{"formula": "Cl at the Σ5 (210)[001] symmetric tilt grain boundary in fcc Cu", "case": "one solute atom per 0.86 nm²", "xc": "PBEsol", "remark": "the same calculation in r2SCAN missed its lab check", "segregation energy from a substitutional site in bulk Cu (negative if bound) (most stable site) [eV]": -1.08}